First-principles data

With HSE06 + spin-orbit coupling, we obtain for Ba2GeAs2 in No. 14 an intrinsic conductivity per unit relaxation time (σ/τ) along the best-conducting principal axis at T = 600 K of 0.0019 ×10¹⁸ per Ω m s, an intrinsic conductivity per unit relaxation time (σ/τ) along the best-conducting principal axis at T = 900 K of 0.065 ×10¹⁸ per Ω m s, an electrical conductivity divided by relaxation time (undoped, second-best conducting axis, 600 K) of 0.00090 ×10¹⁸ per Ω m s, an electrical conductivity divided by relaxation time (undoped, second-best conducting axis, 900 K) of 0.030 ×10¹⁸ per Ω m s, an electrical conductivity divided by relaxation time (undoped, third-best conducting axis, 600 K) of 0.00075 ×10¹⁸ per Ω m s and an electrical conductivity divided by relaxation time (undoped, third-best conducting axis, 900 K) of 0.022 ×10¹⁸ per Ω m s.